DFT results

α-cristobalite SiO2(101) surface with 4.9 single silanol groups per nm², band of the symmetric C-H stretch of CH2 bonded to two C (mixed with the C-H stretch of CH2 bonded to two C; the lower in wavenumber of 2 such; one mode per cell) at the reacting site after the step O-H* + Ir(EtCp)(cod) → O-Ir(cod)* + EtCpH (cod = 1,5-cyclooctadiene), 1.6 nm² supercell by rev-vdW-DF2 (remark: the product may have lower forms) -> mean length of the stretching bonds 1.108 Å
clean W(110), band of the Mo-O stretch of O bonded to Mo and W (one mode per cell) at the reacting site after the step MoOCl4 → MoOCl3* + Cl*, 1.1 nm² supercell by rev-vdW-DF2 (remark: the product may have lower forms) -> mean length of the stretching bonds 1.960 Å
hydroxylated m-HfO2(-111) with 2.3 terminal and 2.3 bridging OH groups per nm², band of the antisymmetric Mo-O stretch of O bonded to Hf and Mo (2 modes per cell) at the reacting site before the step O-MoO2Cl* + H2O → O-MoO2(OH)* + HCl (earlier: MoO2Cl2 binds at O-H and loses Cl as HCl), 1.3 nm² supercell by rev-vdW-DF2 -> mean length of the stretching bonds 1.784 Å
β-Si3N4(0001) functionalized with NH2 at 6.0/nm² and NH at 6.0/nm², band of the symmetric Si-N stretch of N bonded to Hf and two Si (one mode per cell) at the reacting site after the step N-HfCl(NH2)2* + NH3 → N-Hf(NH2)3* + HCl (earlier: HfCl4 binds at N-H and loses Cl as HCl, then NH3 replaces the grafted group's Cl with NH2, releasing HCl (twice)), 1.5 nm² supercell by PBEsol (remark: the product may have lower forms) -> mean length of the stretching bonds 1.702 Å
otherwise H-saturated Si(110) surface, band of the symmetric B-Cl stretch of Cl bonded to B (mixed with the Si-B stretch of B bonded to two Cl and Si; the higher in wavenumber of 2 such; one mode per cell) at the reacting site after the step BCl3(g) → BCl2* + Cl* (at two bonded surface atoms (bare Si and bare Si)), 1.3 nm² supercell by PBEsol (remark: the product may have lower forms) -> mean length of the stretching bonds 1.748 Å
clean Ru(0001), band of the C-H stretch of CH bonded to two C and two Ru (one mode per cell) at the reacting site after the step RuCp2 → Ru(C5H5)* + C5H5*, 1.0 nm² supercell by rev-vdW-DF2 (remark: the product may have lower forms) -> mean length of the stretching bonds 1.095 Å
otherwise H-saturated Ge(110) surface, band of the symmetric Ge-B stretch of BH2 bonded to two Ge (one mode per cell) at the reacting site after the step B2H6(g) → BH3* + BH3(g) (at two bonded surface atoms (bare Ge and bare Ge)), 1.4 nm² supercell by PBEsol (remark: the product may have lower forms) -> mean length of the stretching bonds 2.199 Å
hydroxylated α-Al2O3(0001) with a bridging OH density of 15.3 nm⁻², band of the O-H stretch of hydrogen-bonded OH bonded to two Al (2 modes per cell) at the reacting site before the step O-H* + (O)2MoF4* → (O)3MoF3* + HF (earlier: MoF6 binds at O-H and loses F as HF, then the grafted group loses F as HF to another O-H), 1.4 nm² supercell by PBEsol -> mean length of the stretching bonds 0.985 Å